Simulation summary

Crystal  Space group  Case  Method  Result
Sc₃Zn₄Ga₄  Immm  -  r2SCAN  ρλ along the worst axis 22.0 ×10⁻¹⁶ Ω m²
Sc₂Rh₅SnB₂  P4/mbm  -  r2SCAN  per-atom electron population of the occupied Sc(3d) states 1.7; band center ε_3d − EF of occupied Sc states -2.94 eV; per-atom electron population of the occupied Rh(4d) states 8.3; band center ε_4d − EF of occupied Rh states -3.31 eV; per-atom electron population of the occupied Sn(5s) states 1.3; band center ε_5s − EF of occupied Sn states -8.88 eV
Sc3NiB7  Cmcm  -  r2SCAN  reflectivity (450 nm) 40 %; reflectivity (550 nm) 41 %; reflectivity (633 nm) 41 %; reflectivity (650 nm) 41 %
Pd4AgTe  P21/m  -  r2SCAN  average Bader volume per Pd atom 16.5 Å³; average Bader volume per Ag atom 15.9 Å³; average Bader volume per Te atom 20.6 Å³
Hf6Rh5Pd  Immm  -  r2SCAN  shortest Hf–Rh distance 2.71 Å; shortest Hf–Pd distance 2.82 Å
Cs₂ZrI₅Br  I4mm  -  r2SCAN+rVV10  per-atom electron population of the occupied Cs(5p) states 6.0; VBM-referenced center of mass of the occupied Cs 5p partial DOS -7.49 eV; per-atom electron population of the occupied Zr(4d) states 2.6; per-atom electron population of the occupied I(5p) states 5.4; VBM-referenced center of mass of the occupied I 5p partial DOS -1.47 eV; per-atom electron population of the occupied Br(4p) states 5.4
C₂N₃S₃  P2₁/c  -  r2SCAN+rVV10  electron effective mass along b 2.7 m0; electron effective mass me* at 8° from a 6.1 m0; me* at 8° from the ab-plane normal 24 m0
TaSn  P2₁3  Sn-119 Mossbauer data  r2SCAN  Sn isomer shift δ (vs. CaSnO₃ or SnO₂) 1.66 mm/s; Sn quadrupole splitting 0.98 mm/s; electric field gradient (EFG) Vzz at tin nuclei -11.9 ×10²¹ V/m²; tin electric field gradient (EFG) asymmetry parameter 0.00
Hf₃Mo₂Zn  Cmmm  -  r2SCAN  imaginary part of the interband dielectric function at 0.5 eV 74; imaginary part of the interband dielectric function at 0.75 eV 51; imaginary part of the interband dielectric function at 1 eV 44; imaginary part of the interband dielectric function at 1.25 eV 33; imaginary part of the interband dielectric function at 1.5 eV 20; imaginary part of the interband dielectric function at 2 eV 16
MgIr₈  I4/mmm  -  r2SCAN  DOS at the Fermi level 0.81 per eV per atom
LuNi4As2  P42/mnm  -  r2SCAN  lightness in the CIE L*a*b* color space 75; CIELAB a* (+ red, − green) 3; yellowness (b*) 5; C* 6
Ta₂Ru₃Ge  P4/mmm  -  r2SCAN  per-atom electron population of the occupied Ta(5d) states 3.8; band center ε_5d − EF of occupied Ta states -3.35 eV; per-atom electron population of the occupied Ru(4d) states 7.4; band center ε_4d − EF of occupied Ru states -3.25 eV; per-atom electron population of the occupied Ge(4s) states 1.3; band center ε_4s − EF of occupied Ge states -10.31 eV
TiNbMo  Fmm2  -  r2SCAN  imaginary part of the interband dielectric function at 3 eV 17; imaginary part of the interband dielectric function at 5 eV 15
C₈H₁₄CuO₁₂  P2₁  -  r2SCAN+rVV10  energy above the convex hull 110 meV atom⁻¹; cohesive energy Ec 4.62 eV per atom; density ρ 2.03 g/cc
Mn₅In₃O₁₂  P1  -  r2SCAN+U  net spin moment 1.00 μ_B/atom
Y₂PdPt  P2₁/m  -  r2SCAN  reflectivity (450 nm) 46 %; reflectivity (550 nm) 47 %; reflectivity (633 nm) 47 %; reflectivity (650 nm) 46 %
LiTlAg₂Br₆  R3  -  r2SCAN+rVV10  electric field gradient (EFG) Vzz at lithium nuclei 0.009 ×10²¹ V/m²; lithium electric field gradient (EFG) asymmetry parameter 0.00; magnitude of e²qQ/h at the Li site 0.0091 MHz; frequency of the uppermost Li NQR line 0.0045 MHz; electric field gradient (EFG) Vzz at thallium nuclei 0.75 ×10²¹ V/m²; thallium electric field gradient (EFG) asymmetry parameter 0.00
CrTaF₆  Fm-3m  -  r2SCAN+U  me* 5.20 m0
YRhAu₂  I4/mmm  -  r2SCAN  reflectance trough wavelength 440 nm; reflectance at the dip 42 %
Li₂NiMn(PO₄)₂  P2₁/m  -  r2SCAN+U  largest sphere-integrated spin magnetic moment 4.23 Bohr magnetons
C12H13BrO3  P21  -  r2SCAN+rVV10  K0 14 GPa
Pb₂CuO₂Cl₂  I4/mmm  -  r2SCAN+U+rVV10  unsigned on-site spin magnetic moment (Cu, w/ SOC) 0.61 Bohr magnetons
HfTa₄Mo₅  P4/mmm  -  r2SCAN  average Bader volume per Hf atom 14.6 Å³; average Bader volume per Ta atom 15.6 Å³; average Bader volume per Mo atom 18.5 Å³
K₃Al₂As₃  P2₁/m  -  r2SCAN+rVV10  ratio of bulk to shear moduli (K/G) 2.39; longitudinal wave speed cL 3.45 km/s; shear-wave speed cs 1.78 km/s; average sound speed v_avg 2.00 km/s; θD 198 K; lower limit of lattice thermal conductivity 0.43 W/m-K